Computed values

r²SCAN gives GeLi2O3 in Cmc2_1 (remark: without LO-TO splitting) a highest optical phonon frequency at Γ of 810 1/cm.
r²SCAN+rVV10 predicts that HgMg2Te3 in Cc (remark: without LO-TO splitting) has a highest optical phonon frequency at Γ of 268 1/cm.
r²SCAN+U predicts that GaMnMoO6 in P4_2nm (remark: without LO-TO splitting) has a highest optical phonon frequency at Γ of 796 1/cm.
r²SCAN gives CoPTi in Pnma (remark: without LO-TO splitting) a highest optical phonon frequency at Γ of 436 1/cm.